Simulation summary

| Compound | Space group | Functional | Remark | Energy of formation [eV/atom] |
|---|---|---|---|---|
| Zn7SnS4Se4 | Cmmm, no. 65 | MACE-MPA-0 (machine-learned potential) | - | -0.42 |
| Mg4SSeTe2 | Amm2, no. 38 | PET-MAD-S 1.6+D3(BJ) (machine-learned potential) | - | -1.29 |
| Mn2NBr | R-3m, no. 166 | r²SCAN | not the ground state; doubtful | -0.48 |
| Zr2S2TeSe | P3m1 | r²SCAN | doubtful: it includes the strain energy of another functional's geometry | -1.54 |